DFT results

Task: estimate the DFT-r2SCAN result for Nb3B2 (space group P4/mbm, tetragonal).
Answer: product of λ and the phonons' mean square energy in r2SCAN, with any correction for spin-orbit coupling 305 meV² and logarithmic mean energy of the phonons that couple in r2SCAN, with any correction for spin-orbit coupling 32.1 meV

Q: What does DFT-r2SCAN give for ZrN (space group P6_3/mmc, hexagonal)?
A: The product of λ and the phonons' mean square energy in r2SCAN, with any correction for spin-orbit coupling is 288 meV² and the logarithmic mean energy of the phonons that couple in r2SCAN, with any correction for spin-orbit coupling is 35.3 meV.

Q: What does DFT-r2SCAN give for Y3MgO (space group Pm-3m, cubic)?
A: The product of λ and the phonons' mean square energy in r2SCAN, with any correction for spin-orbit coupling is 125 meV² and the logarithmic mean energy of the phonons that couple is 19.3 meV.

Q: What does Eliashberg theory (on r2SCAN's linear response, with PBEsol's spin-orbit correction) give for Ir2Pt (space group P-3m1, trigonal)?
A: The product of λ and the phonons' mean square energy in r2SCAN, with any correction for spin-orbit coupling is 130 meV² and the logarithmic mean energy of the phonons that couple in r2SCAN, with any correction for spin-orbit coupling is 15.2 meV.

Q: What does DFT-r2SCAN give for CoAl6Si2 (space group P-62m, hexagonal)?
A: The product of λ and the phonons' mean square energy in r2SCAN, with any correction for spin-orbit coupling is 227 meV² and the logarithmic mean energy of the phonons that couple is 22.3 meV.

Q: What does DFT-r2SCAN give for La3CuN3 (space group P4/mmm)?
A: The product of λ and the phonons' mean square energy in r2SCAN, with any correction for spin-orbit coupling is 247 meV² and the logarithmic mean energy of the phonons that couple is 22.6 meV.

Task: estimate the DFT-r2SCAN result for Pd3S (space group Cmcm).
Answer: product of λ and the phonons' mean square energy in r2SCAN, with any correction for spin-orbit coupling 72 meV² and logarithmic mean energy of the phonons that couple 12.6 meV

Task: estimate the Eliashberg theory (on r2SCAN's linear response, with PBEsol's spin-orbit correction) result for In2SnTe3 (space group I4/mmm, tetragonal).
Answer: product of λ and the phonons' mean square energy in r2SCAN, with any correction for spin-orbit coupling 55 meV² and logarithmic mean energy of the phonons that couple in r2SCAN, with any correction for spin-orbit coupling 7.8 meV

Task: estimate the DFT-r2SCAN result for Sc3GaN (space group Pm-3m, cubic).
Answer: product of λ and the phonons' mean square energy in r2SCAN, with any correction for spin-orbit coupling 231 meV² and logarithmic mean energy of the phonons that couple in r2SCAN, with any correction for spin-orbit coupling 29.2 meV

Q: What does DFT-r2SCAN give for ZrNb3In2C2 (space group P3m1, trigonal)?
A: The product of λ and the phonons' mean square energy in r2SCAN, with any correction for spin-orbit coupling is 339 meV² and the logarithmic mean energy of the phonons that couple is 22.9 meV.

Q: What does Eliashberg theory (on r2SCAN's linear response, with PBEsol's spin-orbit correction) give for ZrTe3 (space group P2_1/m, monoclinic)?
A: The product of λ and the phonons' mean square energy in r2SCAN, with any correction for spin-orbit coupling is 117 meV² and the logarithmic mean energy of the phonons that couple in r2SCAN, with any correction for spin-orbit coupling is 10.9 meV.

Task: estimate the DFT-r2SCAN result for V2C (space group P-3m1, trigonal).
Answer: product of λ and the phonons' mean square energy in r2SCAN, with any correction for spin-orbit coupling 252 meV² and logarithmic mean energy of the phonons that couple in r2SCAN, with any correction for spin-orbit coupling 25.8 meV

Task: estimate the DFT-r2SCAN result for V3AlC2 (space group P6_3/mmc, hexagonal).
Answer: product of λ and the phonons' mean square energy in r2SCAN, with any correction for spin-orbit coupling 735 meV² and logarithmic mean energy of the phonons that couple in r2SCAN, with any correction for spin-orbit coupling 41.6 meV

Task: estimate the DFT-r2SCAN result for SrCu2Si2 (space group I4/mmm).
Answer: product of λ and the phonons' mean square energy in r2SCAN, with any correction for spin-orbit coupling 206 meV² and logarithmic mean energy of the phonons that couple in r2SCAN, with any correction for spin-orbit coupling 20.3 meV

Task: estimate the Eliashberg theory (on r2SCAN's linear response, with PBEsol's spin-orbit correction) result for Y2PtIn8 (space group P4/mmm, tetragonal).
Answer: product of λ and the phonons' mean square energy in r2SCAN, with any correction for spin-orbit coupling 65 meV² and logarithmic mean energy of the phonons that couple in r2SCAN, with any correction for spin-orbit coupling 10.3 meV

Task: estimate the Eliashberg theory (on r2SCAN's linear response, with PBEsol's spin-orbit correction) result for Ta4CN (space group C2/m, monoclinic).
Answer: product of λ and the phonons' mean square energy in r2SCAN, with any correction for spin-orbit coupling 555 meV² and logarithmic mean energy of the phonons that couple in r2SCAN, with any correction for spin-orbit coupling 20.8 meV